Computed values

formula  space group  functional  formation energy [eV per atom]
Ni2MnTi3(PO4)6  R3  r²SCAN+U  -2.6